Simulation summary

Q: What does PBE0-D3(BJ) give for gaseous Sr(NH2)2?
A: The distance from the central Sr to the ligand N atom is 2.286 Å, the q_IAO of the central Sr is 1.86 e and the central-atom Sr charge from Bader charge analysis is 1.59 e.